First-principles data

monoclinic Pd2NiPtGe4 (Pm, monoclinic), (001)-plane biaxial strain: -2.4%, cell clamped out of plane | SevenNet-0 (machine-learned potential) | strain energy: 16.64 meV atom⁻¹ | mean in-plane stress (negative in compression): -7.467 GPa
monoclinic HfWO5 (Pm, monoclinic), (100) in-plane biaxial strain of +0.75% | SevenNet-0 (machine-learned potential) | strain energy: 0.995 meV atom⁻¹ | mean in-plane stress (negative in compression): 1.445 GPa
rhombohedral In2Ga2Sb3P (R3m, rhombohedral), (0001) in-plane biaxial strain of -1% | PBEsol+D3(BJ) (remark: doubtful: it includes the strain energy of another functional's geometry) | strain energy: -9.024 meV atom⁻¹
orthorhombic Hf3ZrO8 (Amm2, orthorhombic), (001) in-plane biaxial strain of +0.8% | PBE | strain energy: 2.267 meV atom⁻¹ | mean in-plane stress (negative in compression): 4.352 GPa
cubic ZnHfF6 (Fm-3m, cubic), (110) in-plane biaxial strain of -3.6% | PBEsol | strain energy: 18.80 meV atom⁻¹ | mean in-plane stress (negative in compression): -5.563 GPa
orthorhombic GeTe, (001) in-plane biaxial strain of +2% | rev-vdW-DF2 | strain energy: 5.142 meV atom⁻¹ | mean in-plane stress (negative in compression): 1.439 GPa
hexagonal NbRuB (P-62m, hexagonal), [11-20] axis strained by +3%, remaining dimensions unchanged | PBE (remark: doubtful) | strain energy: 14.83 meV atom⁻¹
Pd2Au2In3Sn (Amm2), -1.2% uniaxial strain along [001] | MACE-MPA-0 (machine-learned potential) | strain energy: 0.588 meV atom⁻¹ | longitudinal stress in uniaxial tension (+) or compression (−): -0.775 GPa
trigonal LaYS3 (P3m1, trigonal), +1.2% uniaxial strain parallel to [0001] | PET-OMAD-S (machine-learned potential) | strain energy: 0.516 meV atom⁻¹ | longitudinal stress in uniaxial tension (+) or compression (−): 0.569 GPa
trigonal InGa3As2Sb2 (P3m1, trigonal), (0001) in-plane biaxial strain of +2.4% | PW91 | strain energy: 10.28 meV atom⁻¹ | mean in-plane stress (negative in compression): 2.317 GPa
Eu2MgO3 (Immm), -1.6% biaxial strain in the (010) plane | MACE-MPA-0 (machine-learned potential) | strain energy: 5.372 meV atom⁻¹ | mean in-plane stress (negative in compression): -3.958 GPa
AlBNAs (R3m), -2.25% biaxial strain in the (0001) plane | RPBE | strain energy: 15.88 meV atom⁻¹ | mean in-plane stress (negative in compression): -9.084 GPa
monoclinic WMoS2Se2 (Pm, monoclinic), (001)-plane biaxial strain: +3%, cell clamped out of plane | GFN1-xTB (tight binding) (remark: doubtful: it relaxed to a cell whose proportions differ from the given one's by over 8%) | strain energy: 18.99 meV atom⁻¹ | mean in-plane stress (negative in compression): 5.248 GPa
rutile TiO2 (P42/mnm), +4.5% uniaxial strain along [110] | Buckingham (force field) | strain energy: 25.57 meV atom⁻¹ | longitudinal stress in uniaxial tension (+) or compression (−): 17.07 GPa
trigonal Mg2SSe (P3m1, trigonal), +1% uniaxial strain parallel to [0001] | SevenNet-l3i5+D3(BJ) (machine-learned potential) | strain energy: 0.418 meV atom⁻¹ | longitudinal stress in uniaxial tension (+) or compression (−): 0.568 GPa
rhombohedral LaYGa2O6 (R32, rhombohedral), +1% uniaxial strain parallel to [0001] | PET-OMat-S (machine-learned potential) | strain energy: 0.815 meV atom⁻¹ | longitudinal stress in uniaxial tension (+) or compression (−): 2.204 GPa
orthorhombic K2AuAs (Cmcm, orthorhombic), (001) in-plane biaxial strain of +2% | PET-MAD-S 1.6 (machine-learned potential) | strain energy: 3.050 meV atom⁻¹ | mean in-plane stress (negative in compression): 0.732 GPa
Ba3ZrTi2O9 (Amm2), +3% biaxial strain in the (100) plane, other dimensions held | PBE (remark: doubtful) | strain energy: 15.04 meV atom⁻¹
calcite-type GaBO3 (R-3c), +1.5% biaxial strain in the (0001) plane | PBE | strain energy: 5.377 meV atom⁻¹ | mean in-plane stress (negative in compression): 6.665 GPa
anti-K2NiF4-type Ba4Sb2O, +1.5% uniaxial strain parallel to [110] | PBE | strain energy: 1.362 meV atom⁻¹ | longitudinal stress in uniaxial tension (+) or compression (−): 0.826 GPa
monoclinic HfPtS4 (P2/m, monoclinic), (100) in-plane biaxial strain of -2% | PBE+D3(BJ) | strain energy: 7.917 meV atom⁻¹ | mean in-plane stress (negative in compression): -3.120 GPa
trigonal CdGa2SnO6 (P-3m1, trigonal), (0001) in-plane biaxial strain of -1% | CHGNet 0.3.0+D3(BJ) (machine-learned potential) | strain energy: 1.587 meV atom⁻¹ | mean in-plane stress (negative in compression): -2.076 GPa
orthorhombic Mo2S3Te (Imm2, orthorhombic), (010) in-plane biaxial strain of +0.75% | PBE+D3(BJ) | strain energy: 1.379 meV atom⁻¹ | mean in-plane stress (negative in compression): 1.703 GPa
orthorhombic HfZrTi2O8 (Pmm2, orthorhombic), [001] axis strained by +3.6%, remaining dimensions unchanged | MACE-MPA-0+D3(BJ) (machine-learned potential) | strain energy: 10.28 meV atom⁻¹ | longitudinal stress in uniaxial tension (+) or compression (−): 6.965 GPa
kesterite Cu2ZnSnS4, +4.5% shear, axes [001] and [110] | PBEsol | strain energy: 5.371 meV atom⁻¹ | shear stress τ: 1.953 GPa
monoclinic Pt2NiCd (C2/m, monoclinic), (010) in-plane biaxial strain of -0.5% | MACE-MPA-0 (machine-learned potential) | strain energy: 0.592 meV atom⁻¹ | mean in-plane stress (negative in compression): -1.231 GPa
trigonal Ga2AlAsSb2 (P3m1, trigonal), (0001) in-plane biaxial strain of +1.5% | WC | strain energy: 4.487 meV atom⁻¹ | mean in-plane stress (negative in compression): 1.734 GPa
rock-salt AgCl (Fm-3m), +2% biaxial strain in the (001) plane, other dimensions held | r²SCAN+D3(BJ) | strain energy: 5.291 meV atom⁻¹ | mean in-plane stress (negative in compression): 2.102 GPa
Sn2SiGeO8 (Pmmm), +1% biaxial strain in the (001) plane | rigid-ion Morse (force field) | strain energy: 3.654 meV atom⁻¹ | mean in-plane stress (negative in compression): 5.513 GPa
Cs2NaInCl6 (Fm-3m), -1.6% biaxial strain in the (001) plane | PBEsol | strain energy: 2.746 meV atom⁻¹ | mean in-plane stress (negative in compression): -0.879 GPa
filled skutterudite LaFe4P12, (001) in-plane biaxial strain of -1% | MACE-MPA-0 (machine-learned potential) | strain energy: 3.570 meV atom⁻¹ | mean in-plane stress (negative in compression): -4.141 GPa
tetragonal InGa2As2Sb (I-4m2, tetragonal), +2.4% shear, axes [110] and [001] | PBEsol | strain energy: 1.901 meV atom⁻¹ | shear stress τ: 0.964 GPa